First-principles data

Mg$_3$PtCu$_2$ in P$\bar{3}$m1
functional: r²SCAN
atomic volume: 15.3 Å3/atom

Ni$_7$Pt$_3$ in C2/m
functional: r²SCAN
saturation magnetic polarisation J$_s$: 0.66 T
spin polarization at E$_F$: -75 %

MnAuAl$_2$ in P4/mmm
functional: r²SCAN
density of states at the Fermi energy: 0.34 per eV per atom

Cu$_3$ZnCr$_4$O$_{12}$ in Im$\bar{3}$
functional: r2SCAN+U
total magnetic moment per atom: 0.00 Bohr magnetons per atom

Cs$_2$CaVCl$_6$ in Fm$\bar{3}$m
functional: r2SCAN+U+rVV10
Cs 5p PDOS per atom integrated over occupied states: 6.0
VBM-referenced center of mass of the occupied Cs 5p partial DOS: -7.84 eV
V 3d PDOS per atom integrated over occupied states: 3.6
VBM-referenced center of mass of the occupied V 3d partial DOS: -0.95 eV
Cl 3p PDOS per atom integrated over occupied states: 5.7
VBM-referenced center of mass of the occupied Cl 3p partial DOS: -3.31 eV

Ba$_6$Te$_2$Se$_3$S in C2/m
functional: r2SCAN+rVV10
hydrostatic pressure coefficient of the energy gap: -55.6 meV/GPa
computed derivative of the band gap with respect to ln V: 2.11 eV
computed direct-gap volume deformation potential a$_V$: 2.06 eV
hydrostatic bulk modulus: 37.9 GPa

Ba$_4$Bi$_3$MnO$_{12}$ in Im$\bar{3}$m
functional: r²SCAN
density of states at the Fermi energy: 0.047 per eV per atom

LiCa$_3$RuO$_6$ in R$\bar{3}$c
functional: r²SCAN
shear modulus: 63.6 GPa
modulus of elasticity in tension: 161 GPa
negative ratio of transverse to axial strain: 0.26
mass density: 4.11 g/cc
hydrostatic bulk modulus: 114 GPa
A$_U$: 0.11